First-principles data

PBEsol gives TaCoRh (C2/m) (-1% biaxial strain in the (001) plane) (remark: without LO-TO splitting) a highest-frequency Γ mode without LO–TO splitting of 256 cm^-1.

vdW-DF-C09 gives Mg2La2Pd (I4/mmm) (+3% biaxial strain in the (001) plane) a min. optical phonon freq. at Γ (imag. as negative) of 55.76 cm^-1.